{"compound": "β-Si3N4(0001) with 6.0 F and 6.0 NH per nm²", "system": "ligand transfer F* + SiHCl(CH3)2 → Cl* + SiHF(CH3)2, which hands Cl to a top Si atom (originally bonded to 3 N and 1 F), 1.50 nm² cell", "method": "r²SCAN+rVV10", "Cl-Si distance at the transition state (a bond that the reaction forms) [Å]": 2.37, "Si-F distance at the transition state (a bond that the reaction forms) [Å]": 1.75, "Si-Cl distance at the transition state (a bond that the reaction breaks) [Å]": 2.74, "F-Si distance at the transition state (a bond that the reaction breaks) [Å]": 1.89, "lower bound on the transition state's imaginary frequency [cm-1]": 67}